Calculated properties

Crystal & Space group & System & Theory & Remark & Result \\
\hline
an extra Au atom in amorphous TaC & - & relaxed from the largest voids, mean over sites & r2SCAN & a learned potential made the glass & atoms-in-molecules (AIM) charge on Au in its relaxed site -0.65 e; Bader volume of Au at its equilibrium site 20.1 Å^3; magnetic moment of Au at its equilibrium site 0.0 Bohr magnetons; nearest-neighbor distance of Au in the relaxed structure 2.32 Å \\
HF attack on cluster-modeled low-k organosilicate (Si(OH)₂F-CH₃) in water with Si-C bond rupture & - & 3 further explicit waters, etchant at 1 mol/L, associative path & ωB97M-V/SMD//B3LYP-D4 & this method missed its lab check & largest free energy barrier at 25 °C measured from the reactants or any preceding minimum 150.4 kJ/mol; log10 of the Eyring rate constant per bond (s⁻¹) at 25 °C and 1 M etchant -13.5; common logarithm of the per-bond second-order rate constant k2 in L mol⁻¹ s⁻¹ (Eyring theory, 25 °C, infinite dilution) -13.5 \\
isolated Mn atom on a suspended pristine 1T-TiS₂ monolayer & - & where it lands & r2SCAN+rVV10 & - & Bader charge of Mn 1.17 e; r_min(Mn–S) 2.26 Å; r_min(Mn–Ti) 3.14 Å \\
α-cristobalite SiO₂(101) surface with 4.9 single silanol groups per nm² & - & loss peak (mostly the O-H stretch of OH bonded to Si) in the infrared difference spectrum (after less before, reacting groups only, field normal to the surface, 20 cm-1 line width) of the step O-H* + Ru(EtCp)(dmpd) → O-Ru(EtCp)* + Hdmpd (dmpd = 2,4-dimethylpentadienyl), 1.6 nm² cell & r2SCAN+rVV10 & not checked against measurements; the product may have lower forms & magnitude of the negative IR difference peak per cell, as the intensity of one line of equal height 8.5 km/mol \\
Al(CH3)2Cl adsorbed on Al-terminated γ-TiAl(110) precovered with 8.8 Cl per nm² & - & 1.37 nm² cell & rev-vdW-DF2 & this method missed its lab check on clean surfaces; the surface itself rearranges; the layer rearranges into a lower form than its reference; an adsorbed state may be short-lived; the search may have missed a lower arrangement of the layer; may include a further rebuilding of the surface; the layer is metastable; it binds differently on the clean surface & adsorption energy penalty vs. the clean surface (positive = weaker binding) 0.94 eV \\
metathesis reaction MoO₂F₂ + SiH₂Cl₂ → MoH(O)₂F + SiHCl₂F in the gas phase & - & - & ωB97M-V//ωB97X-D3(BJ) & not checked against measurements & 298 K reaction enthalpy -23.8 kJ/mol; Gibbs free energy of reaction at 100 °C and 1 bar -28.1 kJ/mol; Gibbs free energy of reaction at 200 °C and 1 bar -29.3 kJ/mol; Gibbs free energy of reaction at 300 °C and 1 bar -30.5 kJ/mol; Gibbs free energy of reaction at 400 °C and 1 bar -31.6 kJ/mol \\
HNMe2 adsorbed on aminated monoclinic HfO2(001), with 3.8 bridging NH2 and 3.8 bridging OH per nm² & - & coverage 0.95 per nm², intact & HSE06-D3//r2SCAN+rVV10 & not checked against measurements; the surface is metastable, as it has a lower form & energy of adsorption, negative when adsorption is favorable -0.87 eV \\
gaseous BH2(SiMe3) & - & name: (trimethylsilyl)borane & PBE0-D3(BJ)//ωB97X-D3(BJ) & not checked against measurements & IE_v 9.49 eV; adiabatic ionization energy (AIE) including structural rearrangement of the cation 8.00 eV; vertical EA 0.48 eV; adiabatic electron affinity 0.76 eV; vertical photodetachment energy of the anion 0.89 eV \\
chlorine-passivated Si(100)-2×1 surface with a single Cl on every dimer atom & - & F atom (bonded to Si of the surface; F-surface Si 1.65 Å) of reacted NF3 (split into N (on Si) and 3 × F (on Si)), coverage 0.85 per nm² & r2SCAN on r2SCAN+rVV10 geometries & other products may be lower & net Bader charge of the fluorine atom in the ground state -0.88 e; net Bader charge of the core-ionized fluorine atom, core-hole charge included -0.10 e; number of electrons gained by the adsorbate on core-hole formation from Bader analysis, which overestimates the charge transfer 0.20 \\
gas-phase electron-impact dissociative ionization RuCl₂(CO) + e⁻ → CO⁺ + RuCl₂ + 2e⁻ & - & - & ωB97M-V//ωB97X-D3(BJ) & not checked against measurements & thermochemical threshold Eth(0 K) 15.35 eV \\
reaction MoH2Cp2* → MoH2(cyclo[CCHCHCHCH])(Cp)* + H* on Mo(110) precovered with 11.4 NH per nm² & - & 1.75 nm² cell & rev-vdW-DF2 & the layer rearranges into a higher form than its reference, and a lower one may exist; the barrier may be too low, as DFT didn't follow the whole path & C-H separation at the saddle point for the dissociating bond 1.63 Å; abs(ν_imag) at the TS, rigid slab 262 1/cm; net adsorbate charge at the transition state from Bader analysis -1.06 e; ZPE correction to Ea,fwd -0.25 eV \\
bare Pt(111) & - & reaction Ru(tmm)(CO)3 → Ru(tmm)(CO)2* + CO* (Ru(tmm)(CO)3 = tricarbonyl(trimethylenemethane)ruthenium) at a full inhibitor layer of acetylacetone (enol) (bound by Hacac → C5H7O2* + ½ H2; 2.4 per nm²), less one molecule per cell,, 1.67 nm² cell, gas at 10 Pa & transition-state theory on r2SCAN+rVV10 & not checked against measurements; with estimated vibrations & Arrhenius parameter Ea for the rate constant from the adsorbed state at 250 °C 0.23 eV; log10(ν / s⁻¹) of the reaction out of the adsorbed state at 250 °C 13.1; common logarithm of the forward reaction rate coefficient (per second, from the adsorbed state) at 250 °C 10.9; decadic logarithm of the reverse reaction rate constant, k in s⁻¹, at 250 °C 11.7; log10(forward TOF / s⁻¹) at 250 °C, without the back reaction 4.2 \\
perovskite polymorph of PbTiO₃ & - & stress-free, space group P4mm, pseudocubic axes a ≤ b ≤ c & r2SCAN+rVV10 & not checked against measurements; functionals give different forms of the perovskite cell & mean bridging-anion bond angle between neighbouring octahedra 166.0 ° \\
gas-phase dissociative electron attachment e⁻ + AsH(iPr) → AsH + iPr⁻ & - & - & r2SCAN-D4//ωB97X-D3(BJ) & not checked against measurements & thermochemical threshold Eth(0 K) 2.54 eV \\
Ag₂Sc & I4/mmm & - & PBEsol + Boltzmann transport with electron-phonon scattering & the same calculation in r2SCAN missed its lab check & a-axis phonon-limited resistivity at 295 K 8.77 micro-ohm cm; phonon-limited electrical resistivity along c at 295 K 9.51 micro-ohm cm; phonon-limited electrical resistivity at 295 K from the direction-averaged conductivity 9.00 micro-ohm cm; phonon-limited electron mean free path at 295 K, calculated as ρλ divided by the phonon-limited resistivity 17.7 nm \\
the gas-phase dissociative ionization e⁻ + SbCl2(NHMe) → SbCl(NHMe) + Cl⁺ + 2 e⁻ & - & - & ωB97M-V//ωB97X-D3(BJ) & not checked against measurements & thermochemical threshold Eth(0 K) 16.48 eV \\
α-gallium oxide & R3̄c & cobalt interstitial, in the growth that favours it most, with chemical potentials relative to the elements of 0 eV for Co & r2SCAN with HSE06 band edges & a lower state may be missing; the defect may not keep this charge in a larger cell; an unsure finite-size correction; not checked against measurements & formation energy at the VBM for charge state +5 -6.18 eV \\
the gas-phase dissociation OPh → Ph + O & - & parent molecule: phenoxyl radical & PBE0-D3(BJ)//ωB97X-D3(BJ) & not checked against measurements & ΔE_diss(0 K) 5.44 eV \\
gaseous LaMe & - & name: methyllanthanum & r2SCAN-D4//ωB97X-D3(BJ) & not checked against measurements & adiabatic IP 5.40 eV; vertical EA 0.56 eV; adiabatic electron affinity 0.63 eV; vertical photodetachment energy of the anion 0.62 eV \\
sapphire (alumina) & - & gallium on the aluminum site, charge -1, spin 1/2, about C3 symmetry, nucleus: Ga with 6 O at 2.00 to 2.26 Å, part of the defect and with the most spin & HSE06 & this charge is never the stable one; the isotropic part lacks core polarization & gallium-69 contact hyperfine constant 9066 MHz; anisotropic part (A∥ − a_iso)/2 of the ⁶⁹Ga hyperfine interaction 4.59 MHz \\
titanium disilicide & Fddd & V_Si–Cl complex, Cl next to 5 Ti and 9 Si, including the vacancy's formation, Cl taken from HCl with release of H2, removed Si referred to the pure element & r2SCAN+rVV10 on rescaled r2SCAN geometries & not checked against measurements & solution energy without ZPE correction 1.85 eV; heat of solution with the ZPE correction calculated in r2SCAN 1.84 eV \\
P-covered tetragonal MoSi₂(112) surface with Si termination (atomic P adlayer) & - & 1.24 nm² cell & r2SCAN+rVV10//rev-vdW-DF2 & not checked against measurements & mean energy of formation per adsorbate from PH₃(g) and H₂(g) at 0.8 per nm² -1.16 eV; mean energy of formation per adsorbate from PH₃(g) and H₂(g) at 2.4 per nm² -1.17 eV; mean energy of formation per adsorbate from PH₃(g) and H₂(g) at 4.8 per nm² -0.89 eV \\
the aqueous cleavage of the Ga-O bond of [Ga(OH)3-OSi(OH)3]⁻ (a cluster model of a silicate of Ga) by HF2⁻ & - & 3 further explicit waters, etchant at 1 mol/L, a path on which the metal first binds the new group & LC-ωPBE-D3(BJ)/SMD//B3LYP-D4 & this method missed its lab check; continuum solvation is poor at so high a charge; includes the metal's uptake of water; the metal may hold too few waters; forms with a further bridge, which can be much lower, were left out & free energy of the product complex with respect to the isolated reactants at 25 °C 10.8 kJ/mol \\
single Mo_Al defect 4.7 Å beneath the Al-terminated (001) surface of θ-CuAl₂ & - & - & RPBE on rescaled rev-vdW-DF2 geometries & the same calculation in rev-vdW-DF2 missed its lab check on pure metals & substitution energy of Mo for Al relative to bulk Mo and bulk Al 0.69 eV \\
cubic Laves phase Al₂La & Fd3̄m & r2SCAN structure & HSE06 + Boltzmann transport with a constant mean free path & the same calculation in r2SCAN missed its lab check & effective carrier density derived from the magnitude of the averaged Hall coefficient at 295 K 1.59 ×10²² cm⁻³; Hall mobility at 295 K normalized to a 1 nm mean free path 2.45 cm²/Vs \\
low-k organosilicate glass (SiCOH) with a 1:3 CH3:Si ratio (Si₃₀C₁₀O₅₅H₃₀ supercell) & - & one H2O molecule, at one cell's lowest site, centred 2.73 Å from the nearest atom of the undisturbed glass, closest contact H to O 2.15 Å & r2SCAN+rVV10 & not checked against measurements; the glass is a bond-switching model & insertion energy (from the gas phase, negative when bound) -0.55 eV; zero-point energy (ZPE) contribution to the energy of solution 0.08 eV \\
reaction N(CH3)2* + HI* → HN(CH3)2* + I* on W(110) & - & - & rev-vdW-DF2 & this method missed its lab check & transition-state energy relative to the separately adsorbed reactants 0.45 eV \\
gaseous TiCp(OH)3 & - & name: (cyclopentadienyl)trihydroxotitanium & ωB97X-D3(BJ) & - & ZPE 3.398 eV \\
diamond-cubic germanium & - & oxygen-oxygen pair (Oᵢ–Oᵢ), at the measured lattice, charge 0, Cs symmetry & RPBE & - & average O–Ge bond length (2 bonds) for the second of the defect's two O atoms (64-site supercell, single k-point) 1.818 Å; average O–Ge bond length over 2 bonds to one of the defect's two O atoms in a 64-site supercell with one k-point 1.815 Å \\
gaseous GeCpCl3 & - & name: trichloro(cyclopentadienyl)germane & ωB97X-D3(BJ) & - & ZPE 2.422 eV \\
wurtzite GaN with Gd on 16.7% of the cation sites & - & (0001) film at -1% biaxial strain, one quasi-random Ga40Gd8N48 cell, uniform polarization reversal through the layered hexagonal structure & r2SCAN & not checked against measurements & polarization reversal barrier 487.3 meV per formula unit; energy of the switched state referenced to the as-built state, dopants staying on the same sites 5.2 meV per formula unit \\
SiH₃ adlayer on the Si-terminated ZrSi₂(021) surface (c < a < b) & - & 0.92 nm² cell & rev-vdW-DF2 & - & Φ(θ = 7.6 nm⁻²) 4.16 eV; mean Bader partial charge summed over each adsorbate, at 7.6 adsorbates per square nanometer -0.22 e \\